Computed values

rhombohedral Sn3GeSi10 in R3m, rhombohedral, neutral Si vacancy (site 4 of 10), 42-atom cell, from the pure elements by PET-OMat-S (machine-learned potential) (remark: doubtful: a label or description may not fit the structure that was computed) -> formation energy 3.24 eV